DFT results

Crystal  Space group  Theory  Result
CaLaNi2As2  P-3m1, no. 164  PBEsol  elastic stiffness c33 111.7 GPa; elastic stiffness c44 44.81 GPa; free-carrier plasma energy averaged over all directions 3.317 eV; free-carrier plasma energy in the ab plane 4.039 eV; c-axis unscreened plasma energy 0.616 eV; direction-averaged ρλ 24.63 10⁻¹⁶ Ω m²
Ga2Al2As3Bi  R3m  r2SCAN  formation energy from the elements -0.37 eV atom⁻¹